PBEsol gives a substitutional Ni impurity at the Sc site (Ni_Sc) (site 1 of 2) in O6ScY3 [R-3, no. 148] (sublattice concentration 1/4) (remark: doubtful) a substitution energy E_sub of 7.64 eV.